{"compound": "diamond cubic elemental silicon", "system": "point defect Hf_{i}, charge +2, spin 1, about C3v symmetry, nucleus: Si with 4 Si at 2.33 to 2.36 Å, 4.85 Å from the atom with the most spin, mean of 3 alike", "method": "HSE06", "remark": "the ground state is unsure; the isotropic part lacks core polarization", "Fermi-contact hyperfine coupling a for silicon-29 [MHz]": -10.8, "²⁹Si anisotropic hyperfine parameter b (with A∥ = a + 2b) [MHz]": -0.57}
{"compound": "alpha-quartz silicon(IV) oxide", "system": "v_{O}–F_{O} complex, charge 0, spin 1/2, about C1 symmetry, nucleus: Si with 3 O at 1.62 to 1.63 Å and 1 Si at 2.40 Å, 2.4 Å from the atom with the most spin", "method": "r2SCAN on HSE06 geometries", "remark": "the isotropic part lacks core polarization", "Fermi-contact hyperfine coupling a for silicon-29 [MHz]": -243, "²⁹Si anisotropic hyperfine parameter b (with A∥ = a + 2b) [MHz]": -12.1}
{"compound": "β-trisilicon tetranitride", "space_group": "P6_3/m, #176", "system": "point defect Ta_{i}, charge +3, spin 1, about S6 symmetry, nucleus: Si with 4 N at 1.72 to 1.75 Å, 4.55 Å from the atom with the most spin, mean of 6 alike", "method": "HSE06", "remark": "the isotropic part lacks core polarization", "Fermi-contact hyperfine coupling a for silicon-29 [MHz]": -0.38, "²⁹Si anisotropic hyperfine parameter b (with A∥ = a + 2b) [MHz]": -0.13}
{"compound": "4H-carborundum", "space_group": "P6_3mc, #186", "system": "point defect Zn_{Si}, 4H polytype, charge -1, spin 1/2, on the hexagonal site of Si, about Cs symmetry, nucleus: Si with 4 C at 1.85 to 1.89 Å, 1.85 Å from the atom with the most spin", "method": "DD-PBE0 on HSE06 geometries", "remark": "the isotropic part lacks core polarization", "Fermi-contact hyperfine coupling a for silicon-29 [MHz]": 20.5, "²⁹Si anisotropic hyperfine parameter b (with A∥ = a + 2b) [MHz]": 0.22}